Q: What does HSE06+SOC give for the interface of In0.5625Ga0.4375As0.8125Sb0.1875 with In0.5Al0.5As0.9375Sb0.0625, strained to InAs0.1875P0.8125 (110)?
A: The CBM of In0.5Al0.5As0.9375Sb0.0625 relative to In0.5625Ga0.4375As0.8125Sb0.1875 is 0.421 eV, the VBM of In0.5625Ga0.4375As0.8125Sb0.1875 relative to In0.5Al0.5As0.9375Sb0.0625 is 0.405 eV, the calculated energy gap of In0.5625Ga0.4375As0.8125Sb0.1875 is 0.383 eV and the calculated energy gap of In0.5Al0.5As0.9375Sb0.0625 is 1.21 eV.

Task: estimate the a dielectric-dependent hybrid+SOC result for the interface of BiAl0.75Lu0.25O3 with KNb0.25Sb0.75O3, strained to KNb0.25Sb0.75O3 (001) (remark: this method failed a lab check: barrier for electrons).
Answer: CBM of KNb0.25Sb0.75O3 relative to BiAl0.75Lu0.25O3 -0.752 eV